Calculated properties

crystal	space group	functional	remark	highest polar longitudinal frequency [cm-1]
MgAgAs-type ErPdSb	-	DFT (r2SCAN)	-	156
triclinic PbC12N4H10Cl2	#2	r²SCAN and r²SCAN+rVV10	-	3191
monoclinic AgSbSe2F6	#15	DFT (r2SCAN)	-	675
monoclinic Ba3FeNb2O9	#12	r²SCAN+U and HSE06	-	785
alpha-zirconium oxyphosphate	-	DFT (r2SCAN)	-	1255
monoclinic Ba2CaMgAl2F14	#15	DFT (r2SCAN)	-	714
α-disodium disulfide	-	DFT (r2SCAN)	-	273
CaZn2(BO3)2	P-3	r²SCAN and r²SCAN+rVV10	-	1377
Cs2VF6	Cmcm	r²SCAN+U and HSE06	-	701
orthorhombic Ba3Cu2O5	#71	r²SCAN and HSE06	-	569
triclinic BaAsO3	#1	DFT (r2SCAN)	-	894
tetragonal Ba2ZnGe2O7	#113	DFT (r2SCAN)	-	847
Ag2GeO3	Cmc21	DFT (r2SCAN)	-	808
tetrarooseveltite (bismuth(III) arsenate)	-	DFT (r2SCAN)	-	861
CsTi2Cl7	P2/c	r²SCAN+U+rVV10 and HSE06	-	427
cubic strontium indate	#227	DFT (r2SCAN)	-	561
BaCuSF	P4/nmm	DFT (r2SCAN)	-	374
orthorhombic Ca2InAlO5	#36	DFT (r2SCAN)	-	784
orthorhombic Zn2(SeO3)F2	#62	DFT (r2SCAN)	-	827
hexagonal CsNdS2	#194	r²SCAN and r²SCAN+rVV10	-	283
monoclinic KNdGeS4	#4	r²SCAN and r²SCAN+rVV10	-	444
PbF4	I4/mmm	r²SCAN and r²SCAN+rVV10	-	635
cubic K4CaU3O12	#229	DFT (r2SCAN)	has imaginary modes	755
triclinic C6H12N6O10Zn	#2	r²SCAN and r²SCAN+rVV10	-	3649
half-Heusler ErNiSb	#216	DFT (r2SCAN)	-	194
trigonal LaInTeO6	#149	DFT (r2SCAN)	-	706
AgO	P21/c	DFT (r2SCAN)	-	570
olivine iron silicon sulfide	-	r²SCAN and HSE06	-	573
monoclinic SrB2Se4	#9	DFT (r2SCAN)	-	809
triclinic HZO	#2	DFT (r2SCAN)	-	805
orthorhombic tellurium dioxide	#43	DFT (r2SCAN)	-	749
monoclinic Ag3SnF7	#8	DFT (r2SCAN)	-	571